S2Zr (No. 186), Nb incorporated on the Zr sublattice by r2SCAN+rVV10 with HSE06 band edges → number of unpaired electrons in the +1 charge state 0.00, number of unpaired electrons in the 0 charge state 1, number of unpaired electrons in the -1 charge state 2
Cu2MoS4 (P-42m), P on S's site by r2SCAN+rVV10 with HSE06 band edges → (+1/0) charge transition level above the VBM 0.23 eV, donor ionization energy (+1/0) 1.60 eV, acceptor ionization energy (0/-1) 1.19 eV, (0/-1) charge transition level below the CBM 0.63 eV
cristobalite-type BO4P (No. 82), F incorporated on the O sublattice by DD-RSH-CAM → (+1/-1) charge transition level above the VBM 7.50 eV, (+1/-1) charge transition level below the CBM 4.92 eV
tetradymite-type Bi2Se2Te, H interstitial, at the allowed chemical potentials that minimize its formation energy by r2SCAN+rVV10 with HSE06 band edges → defect formation energy at the valence band maximum (q = +1) 0.55 eV, defect formation energy at the valence band maximum (q = -1) 2.45 eV